DFT results

r²SCAN+rVV10 run on PdSnAs (P21/c, no. 14) finished: V/N = 20 Å³ per atom
r2SCAN run on TmNiB4 (Pbam, no. 55) finished: ρ_calc = 8.04 g/cm^3, E_compound − E_competing phases = 24 meV atom⁻¹, total DOS at the Fermi energy = 0.29 per eV per atom
r²SCAN+rVV10 run on Bi2Se3 (bismuth triselenide) (C2/m, no. 12) finished: ρ_calc = 7.56 g/cm^3, E_compound − E_competing phases = 62 meV atom⁻¹, cohesive energy = 3.02 eV/atom; vs expt.: Bi2Se3 (R-3m): density 7.7 g/cm³ (293 K), cohesive energy 2.62 eV per atom (heats of formation)
r²SCAN+rVV10 run on Y2OsC2 (Pnma), (010) surface finished: specific surface energy = 1.6 J m-2
r2SCAN run on MgAl2SiN4 (Pmn21) finished: heat of formation = -1.5 eV/atom
r2SCAN run on V2C (Pbcn), dilute Ga solute finished: ΔH_sol(Ga) = 2.16 eV, E_sol(Ga) at the solubility limit = 2.82 eV, ΔV per Ga atom = 1.6 Å^3
r2SCAN run on Ag3Au2Sn (R32) finished: magnetization M = 0.0 μ_B/atom
r²SCAN+rVV10 run on Ba(BF4)F (Pmn21, no. 31) finished: V/N = 13 Å³ per atom
HSE06+D3 run on SbB31N32 (Imm2, no. 44) (remark: the magnetic order is undecided) finished: largest local moment = 0.15 μB, volume magnetization μ_0M = 0.04 T
r2SCAN run on TiSn2O6 (P42/mnm), (110) surface finished: semi-local DFT ionization potential (IP) = 7.87 eV, χ (semilocal DFT) = 5.64 eV
r2SCAN run on Th6MnHg2 (P-62m, no. 189) finished: ρ_calc = 12.13 g/cm^3, cohesive energy = 4.52 eV/atom, total DOS at the Fermi energy = 1.09 per eV per atom
r2SCAN run on LiAuAl (P-6m2) finished: heat of formation = -0.4 eV/atom
RPBE run on Ce3Al4Si6 (P-3m1, no. 164), (10-13) slab finished: RPBE-calculated hydrogen adsorption energy ΔE_H* = -0.29 eV
HSE06 run on CuMg2GaS4 (I-4) finished: calculated smallest direct band-gap energy E_g,dir = 2.99 eV
r2SCAN run on Fe2Co5Ni5 (P4/mmm, no. 123) finished: heat of formation = 0.0 eV/atom
r2SCAN run on Na2Pd3O4 (Immm, no. 71) finished: magnetization M = 0.0 μ_B/atom
RPBE run on chalcopyrite MgSnAs2, (110) slab finished: RPBE-calculated oxygen adsorption energy ΔE_O* = 0.17 eV, CO adsorption energy (RPBE) = -0.26 eV, RPBE adsorption energy difference ΔE_O − ΔE_CO = 0.43 eV
r2SCAN run on Sc5Ir4Ge10 (P4/mbm, no. 127) finished: compression modulus = 135 GPa
r2SCAN run on TmPtIn (P-62m) finished: V/N = 21 Å³ per atom
HSE06 run on ordered Ga0.25Al0.75N (Pm, no. 6) finished: V/N = 11 Å³ per atom
r2SCAN run on BaPd2PbAs (I4/mmm, no. 139) finished: V/N = 23 Å³ per atom
r2SCAN run on Fe3Ni2 (P4/mmm, no. 123), (105) slab finished: electron work function = 4.9 eV
HSE06 run on Y3ONS2 (C2/m, no. 12) finished: heat of formation = -2.6 eV/atom
r2SCAN run on CeNiGa2 (Cmmm, no. 65) finished: elongation of the equilibrium crystal shape = 1.15, equilibrium morphology flatness = 1.03, surface energy weighted by Wulff facet area fractions = 1.271 J m-2, 5 nm particle formation energy = -0.451 eV/atom, sphericity Ψ of the equilibrium particle shape = 0.93
r²SCANh run on Al31Ge16BiS16 (P2) finished: V/N = 22 Å³ per atom
PBEsol run on Ta7V6 (R-3m) finished: rigidity modulus = 52 GPa, modulus of elasticity in tension = 144 GPa
r2SCAN run on Pd4Au3Bi (I4/mmm, no. 139) finished: magnetization M = 0.0 μ_B/atom
r²SCAN+rVV10 run on CoZn4 (I4/m, no. 87) finished: largest local moment = 1.26 μB, volume magnetization μ_0M = 0.18 T, magnitude of the spin polarisation of the Fermi-level density of states = 76 %, energy gain of the FM state over the most stable alternative spin configuration = 57 meV per magnetic atom
r2SCAN run on La3Au4 (R-3, no. 148), (3-2-12) slab finished: specific surface energy = 0.9 J m-2
r2SCAN run on smithsonite (ZnCO3) (R-3c) finished: heat of formation = -1.6 eV/atom; vs expt.: formation enthalpy -816 kJ/mol (trigonal)
r2SCAN run on FeNiSi (Pnma, no. 62), no spin finished: V/N = 10 Å³ per atom
PBEsol run on BaAl5 (P6/mmm) finished: ρ_calc = 3.53 g/cm^3, total DOS at the Fermi energy = 0.41 per eV per atom